formula; case; theory; remark; chemisorption or physisorption energy (negative if bound) [eV]
adsorbed Si₂Cl₆ on the Si-terminated (111) surface of C54-phase TiSi₂ at a C₆H₆ precoverage of 1.7 nm⁻²; in-plane cell area 1.82 nm²; rev-vdW-DF2; this method missed its lab check on clean surfaces; -0.72